Q: What does r2SCAN+U+rVV10 give for CuFeBr2Cl2 (No. 1)?
A: The hole effective mass along a direction 16° from [110] is 6.8 m_e, the hole effective mass along a direction 15° from [1−10] is 7.4 m_e and the hole eff. mass (8° from ab-plane normal) is 14 m_e.

Q: What does r²SCAN give for ScHfGe2 (No. 38)?
A: The L* value is 75, the CIE a* is 1, the CIELAB b* (+ yellow, − blue) is 5 and the C*ab is 5.